Simulation summary

Formula, Case, Theory, Remark, Reaction enthalpy at 298 K [eV]
reaction Cu(hfac)2(g) + HCOOH(g) → Cu(s) + 2 Hhfac(g) + CO2(g), "Hhfac: hexafluoroacetylacetone (enol), hfac: hexafluoroacetylacetonate", ωB97M-V with measured sublimation enthalpies, this method missed its lab check, -0.75
reaction MoO2(acac)2(g) + 5/6 NH3(g) → Mo(s) + 7/4 Hacac(g) + 5/4 CO(g) + 5/12 N2(g) + 5/4 H2O(g), "Hacac: acetylacetone (enol), acac: acetylacetonate", ωB97M-V with measured sublimation enthalpies, this method missed its lab check, 0.97
reaction Ni(Me-amd)2(g) + 4 NH3(g) → Ni(s) + 8 HCN(g) + 11 H2(g), "Me-amd: N,N'-dimethylacetamidinate", CCSD(T) with measured sublimation enthalpies, -, 11.56
reaction 5 MoO2Br2(g) + 18 SiH3N(CH3)2(g) → Mo5Si3(s) + 18 HN(CH3)2(g) + 5 SiBr2(g) + 10 SiO(g) + 18 H2(g), -, CCSD(T) with measured sublimation enthalpies and rev-vdW-DF2's formation energy of the solid, -, 12.42
"deposition of MoSi2(s) from MoF5(g) and 13/4 SiH3N(CH3)2(g), releasing 5/4 SiF4(g), 13/4 HN(CH3)2(g) and 13/4 H2(g)", -, ωB97M(2) with measured sublimation enthalpies and rev-vdW-DF2's formation energy of the solid, the same calculation in ωB97M-V missed its lab check, -7.79
the reaction Co(Me-amd)2(g) + 4 HCOOH(g) → Co(s) + 4 HCN(g) + 8 CO(g) + 11 H2(g), "Me-amd: N,N'-dimethylacetamidinate", ωB97M-V with measured sublimation enthalpies, this method missed its lab check, 11.32
reaction Ir(C2H4)2(acac)(g) + 7 H2O(g) → Ir(s) + 9 CO(g) + 29/2 H2(g), acac: acetylacetonate, CCSD(T) with measured sublimation enthalpies, -, 9.79
reaction Ta((CH3)3CN)(N(CH3)2)3(g) + 3 [Al(CH3)2Cl]2(g) → Al3Ta(s) + 3 Al(CH3)Cl2(g) + CH3C(CH2)CH3(g) + 3 CH3NCH2(g) + 5/4 C2H4(g) + HCN(g) + 3/2 H2(g) + 11/2 CH4(g), -, ωB97M(2) with measured sublimation enthalpies and rev-vdW-DF2's formation energy of the solid, the same calculation in ωB97M-V missed its lab check, 8.35